DFT results

Formula, Case, Functional, Remark, Result
gas-phase reaction Si(vinyl)4 → SiH(vinyl)3 + C2H2, -, PBE0-D3(BJ), not checked against measurements, "single-step enthalpy barrier at 298 K 370.6 kJ/mol; Δ‡S (one step, 298 K, 1 bar) 2 J/(mol K)"
the gas-phase reaction Zr(OtBu)4 + H2S → Zr(OtBu)3(SH) + tBuOH, -, ωB97M-V//PBE0-D3(BJ), not checked against measurements; the saddle lies below the separated products; the barrier from the reactants' complex may be much higher, "ΔH‡ (298 K), one step, relative to separated reactants 6.8 kJ/mol; one-step Gibbs activation energy at 298 K and 1 bar with respect to the free reactants 66 kJ/mol; one-step Gibbs activation energy at 500 K and 1 bar with respect to the free reactants 106 kJ/mol; one-step Gibbs activation energy at 700 K and 1 bar with respect to the free reactants 146 kJ/mol"
gas-phase reaction Ni(tmeda)Cl2 → Ni(CH3N(CH2)CH2CH2N(CH3)CH3)Cl + HCl, tmeda: tetramethylethylenediamine, ωB97M(2)//PBE0-D3(BJ), "the same calculation in ωB97M-V missed its lab check on main-group barriers; the saddle lies below the separated products; a bond opens before this saddle, over an unknown barrier", single-step activation enthalpy at 298 K 206.5 kJ/mol
the gas-phase reaction SiMe2(OMe)2 + HF → SiMeF(OMe)2 + CH4, -, CCSD(T)//PBE0-D3(BJ), not checked against measurements; the barrier from the reactants' complex may be much higher, "ΔH‡ (298 K), one step, relative to separated reactants 139.8 kJ/mol"
the gas-phase reaction Al(MeCp)(CH3)2 → AlH(CH3)2 + cyclo[C(CH2)CHCHCHCH], -, ωB97M-V//PBE0-D3(BJ), "this method missed its lab check on main-group barriers; the saddle lies below the separated products; a bond opens before this saddle, over an unknown barrier", single-step activation enthalpy at 298 K 190.9 kJ/mol
gas-phase reaction SiHMe3 + NH3 → SiHMe2(NH2) + CH4, -, CCSD(T)//PBE0-D3(BJ), not checked against measurements; the barrier from the reactants' complex may be much higher, "ΔH‡ (298 K), one step, relative to separated reactants 214.3 kJ/mol"
gas-phase abstraction TiCpCl3 + CH3 → TiCpCl2 + CH3Cl, -, PW6B95-D3(BJ)//ωB97X-D3(BJ), the same calculation in ωB97M-V missed its lab check on activation energies, enthalpic barrier at 298 K from infinitely separated reactants along the doublet reaction path 27.7 kJ/mol
gas-phase reaction PH2(NiPr2) → PH + HNiPr2, -, PBE0-D3(BJ), not checked against measurements; the products need a change of spin, "single-step enthalpy barrier at 298 K 206.0 kJ/mol; Δ‡S (one step, 298 K, 1 bar) -2 J/(mol K)"
homogeneous gas-phase protolytic reaction between MoCl4 and HCOOH producing Mo(HCOO)Cl3 and HCl, -, PBE0-D3(BJ)//ωB97X-D3(BJ), the same calculation in ωB97M-V missed its lab check on activation energies, 298 K activation enthalpy for the triplet channel measured from the separated-reactant asymptote 24.3 kJ/mol
gas-phase reaction ZnMe(NiPr2) → ZnHMe + iPrN=CMe2, -, r²SCAN-D4//PBE0-D3(BJ), not checked against measurements, single-step enthalpy barrier at 298 K 149.0 kJ/mol
gas-phase reaction GaCl2(NEtMe) → GaCl2(NHMe) + C2H4, -, CCSD(T)//PBE0-D3(BJ), not checked against measurements, single-step enthalpy barrier at 298 K 301.7 kJ/mol
gas-phase reaction Hf(CH3)2Cp2 + Si(OH)(NH2)3 → Hf(OSi(NH2)3)(CH3)Cp2 + CH4, second reactant: a molecular model of a silanol on nitride; surface modeled: silicon nitride, r²SCAN-D4//ωB97X-D3(BJ), not checked against measurements, "enthalpy of activation at 298 K (singlet pathway, from separated reactants) 0.8 kJ/mol"
reaction Ti(N(CH3)2)4(g) + Si2H6(g) → Ti(N(CH3)2)3(SiH3)(g) + SiH3N(CH3)2(g), -, PBE0-D3(BJ)//ωB97X-D3(BJ), "not checked against measurements; part of the path wasn't followed, so the barrier may be higher", "enthalpy of activation at 298 K (singlet pathway, from separated reactants) 73.5 kJ/mol"
gas-phase reaction Al(N(CH3)2)2(iPr-amd) → Al(CH3CH(CH3)NC(CH2)NCH(CH3)CH3)(N(CH3)2) + HN(CH3)2, "iPr-amd: N,N'-diisopropylacetamidinate", CCSD(T)//PBE0-D3(BJ), the same calculation in ωB97M-V missed its lab check on main-group barriers; the saddle lies below the separated products, single-step activation enthalpy at 298 K 170.6 kJ/mol
homogeneous gas-phase protolytic reaction between SiH3N(CH3)2 and HCOOH producing SiH3OCHO and HN(CH3)2, -, PW6B95-D3(BJ)//ωB97X-D3(BJ), the same calculation in ωB97M-V missed its lab check on activation energies, "enthalpy of activation at 298 K (singlet pathway, from separated reactants) -23.7 kJ/mol"
vapor-phase ligand metathesis of BCl3 with Zn(C2H5)2 giving BCl2CH2CH3 and Zn(C2H5)Cl, -, ωB97M-V//ωB97X-D3(BJ), not checked against measurements, "enthalpy of activation at 298 K (singlet pathway, from separated reactants) 13.1 kJ/mol"